Compound & Symmetry & System & Theory & Result & expt. \\
\hline
Mg2SiO4 (dimagnesium silicate) & Cmc21 & - & r2SCAN meta-GGA & bulk modulus B0 190 GPa & Mg2SiO4 (forsterite): bulk modulus = 129 GPa (298 K, adiabatic, polycrystalline average) \\
Ba3Sr2Ge2N6 & C2/c & (110) surface & r2SCAN meta-GGA & surface energy per unit area 0.71 J/m^2 & - \\
NaTaSi2O7 & Pc & - & r2SCAN meta-GGA & average volume per atom 13.6 A^3/atom & - \\
SrLaGaSnO6 & P21 & - & r2SCAN meta-GGA & average volume per atom 12.6 A^3/atom & - \\